{"compound": "V4CaO8", "space_group": "Cm, no. 8", "method": "r²SCAN+U", "magnetic moment [μB/atom]": 0.00}
{"compound": "ZnMnTeO6", "space_group": "P-31c", "method": "r²SCAN+U", "magnetic moment [μB/atom]": 0.00}
{"compound": "Cu3Sr2O5", "space_group": "Cmmm, no. 65", "method": "r2SCAN meta-GGA", "magnetic moment [μB/atom]": 0.00}
{"compound": "NaFe(SO4)2", "space_group": "C2/m", "method": "r²SCAN+U", "magnetic moment [μB/atom]": 0.00}
{"compound": "CoCe2BaS5", "space_group": "I4/mcm, no. 140", "method": "r2SCAN meta-GGA", "magnetic moment [μB/atom]": 0.00}
{"compound": "cubic sodium tungsten bronze (WNaO3)", "method": "r2SCAN meta-GGA", "magnetic moment [μB/atom]": 0.00}
{"compound": "ReSc6O12", "space_group": "R-3, no. 148", "method": "r2SCAN meta-GGA", "magnetic moment [μB/atom]": 0.00}
{"compound": "breathing pyrochlore Cr4GaCuS8", "method": "r2SCAN meta-GGA", "magnetic moment [μB/atom]": 0.00}
{"compound": "4H-niobium(IV) selenide", "space_group": "P-6m2, no. 187", "method": "r²SCAN+rVV10", "magnetic moment [μB/atom]": 0.29}
{"compound": "Gd3TaO7", "space_group": "Pnma", "method": "r2SCAN meta-GGA", "magnetic moment [μB/atom]": 0.00}
{"compound": "PtCoSr3O6", "space_group": "C2/c, no. 15", "method": "r²SCAN+U", "magnetic moment [μB/atom]": 0.27}
{"compound": "V3MgO8", "space_group": "C2/c, no. 15", "method": "r²SCAN+U", "magnetic moment [μB/atom]": 0.00}
{"compound": "vanadyl molybdate", "space_group": "Cm, no. 8", "method": "r²SCAN+U", "magnetic moment [μB/atom]": 0.00}
{"compound": "Ruddlesden-Popper Fe2Sr3O6", "method": "r²SCAN+U", "magnetic moment [μB/atom]": 0.00}
{"compound": "Cr2Se3", "space_group": "P-31c", "method": "r2SCAN meta-GGA", "magnetic moment [μB/atom]": 1.20}
{"compound": "CeNiGe", "space_group": "P63/mmc", "method": "r2SCAN meta-GGA", "magnetic moment [μB/atom]": 0.00}
{"compound": "CsTiBr3", "space_group": "C2/m", "method": "r²SCAN+U+rVV10", "magnetic moment [μB/atom]": 0.00}
{"compound": "TiVO3", "space_group": "R-3", "method": "r²SCAN+U", "magnetic moment [μB/atom]": 0.00}
{"compound": "barium cobalt orthosilicate", "space_group": "P63, no. 173", "method": "r²SCAN+U", "magnetic moment [μB/atom]": 0.00}
{"compound": "Mg2CeH7", "space_group": "P41212, no. 92", "method": "r2SCAN meta-GGA", "magnetic moment [μB/atom]": 0.10}
{"compound": "triclinic nickel(II) metavanadate", "method": "r²SCAN+U", "magnetic moment [μB/atom]": 0.22}
{"compound": "ScCo3Ca6O12", "space_group": "C2, no. 5", "method": "r²SCAN+U", "magnetic moment [μB/atom]": 0.00}
{"compound": "ReAg3Cl8", "space_group": "C222, no. 21", "method": "r²SCAN+rVV10", "magnetic moment [μB/atom]": 0.19}
{"compound": "Ir2MgSr3O9", "space_group": "P-3m1, no. 164", "method": "r2SCAN meta-GGA", "magnetic moment [μB/atom]": 0.00}
{"compound": "CrAlMgO4 spinel", "space_group": "Imma, no. 74", "method": "r²SCAN+U", "magnetic moment [μB/atom]": 0.00}
{"compound": "MnRb2P2S6", "space_group": "P21/c, no. 14", "method": "r²SCAN+rVV10", "magnetic moment [μB/atom]": 0.00}
{"compound": "Bi2Mn3Sr2O2", "space_group": "I4/mmm, no. 139", "method": "r2SCAN meta-GGA", "magnetic moment [μB/atom]": 0.00}
{"compound": "saltonseaite (MnNaK3Cl6)", "space_group": "R-3c, no. 167", "method": "r²SCAN+U+rVV10", "magnetic moment [μB/atom]": 0.00}
{"compound": "NiAsO3", "space_group": "P1, no. 1", "method": "r²SCAN+U", "magnetic moment [μB/atom]": 0.00}
{"compound": "Ni3Mo2O11Te", "space_group": "C2/m, no. 12", "method": "r²SCAN+U", "magnetic moment [μB/atom]": 0.00}
{"compound": "Ir2CaO6", "space_group": "P-31m, no. 162", "method": "r2SCAN meta-GGA", "magnetic moment [μB/atom]": 0.00}
{"compound": "α-quartz-type FePO4", "space_group": "P3121", "method": "r²SCAN+U", "magnetic moment [μB/atom]": 0.00}